Computed values

According to PBEsol, TiSi₂O₆ (space group #21) (-1.6% uniaxial strain parallel to [010]) has a calculated smallest direct gap of 4.205 eV.
According to GLLB-SC, SnO₂ (space group #154) has a mean electron effective mass of 0.40 m_e. Measurements on SnO2 (P42/mnm) find an electron mass of 0.3 m_e (density-of-states).